DFT results

In2Se (space group P-3m1) / r2SCAN+rVV10 / shear modulus G: 18 GPa / Young's modulus E: 47 GPa
CaPt2Be2 (space group I4/mmm) / r²SCAN / shear modulus G: 64 GPa / Young's modulus E: 156 GPa
SrMo2O7 (space group P21/c) / r²SCAN / shear modulus G: 17 GPa / Young's modulus E: 40 GPa
AgBi5S8 (space group C2/m) / r²SCAN / shear modulus G: 18 GPa / Young's modulus E: 48 GPa
Rb8AuIn11 (space group R-3c) / r²SCAN / shear modulus G: 8 GPa / Young's modulus E: 21 GPa
apatite-type Pb3Y2Si3O12 / r²SCAN / shear modulus G: 43 GPa / Young's modulus E: 108 GPa
Mn2WSi (space group Fm-3m) / GGA-PBEsol / shear modulus G: 142 GPa / Young's modulus E: 369 GPa
Al2SiO5 (space group I41/amd) / GGA-PBEsol / shear modulus G: 111 GPa / Young's modulus E: 284 GPa; vs measured: Al2SiO5 (sillimanite, Pnma): shear modulus 91.5 GPa (298 K, Voigt-Reuss-Hill average), Young's modulus 236 GPa (single crystal, isotropic average)
Hf7ZrO16 (space group P-1) / r²SCAN / shear modulus G: 102 GPa / Young's modulus E: 262 GPa
Pa3O8 (space group P-62m) / r²SCAN / shear modulus G: 53 GPa / Young's modulus E: 144 GPa
BaZnSi5 (space group Pnma) / r²SCAN / shear modulus G: 58 GPa / Young's modulus E: 138 GPa
Hf2BeB3 (space group Pmm2) / r²SCAN / shear modulus G: 217 GPa / Young's modulus E: 491 GPa
TlLa2I2 (space group P-3m1) / r2SCAN+rVV10 / shear modulus G: 8 GPa / Young's modulus E: 22 GPa
NiAs-type FeN / r²SCAN / shear modulus G: 109 GPa / Young's modulus E: 227 GPa
MgRhIrS4 (space group Imma) / r²SCAN / shear modulus G: 42 GPa / Young's modulus E: 111 GPa
AgInTe2 (space group Pna21) / r2SCAN+rVV10 / shear modulus G: 13 GPa / Young's modulus E: 36 GPa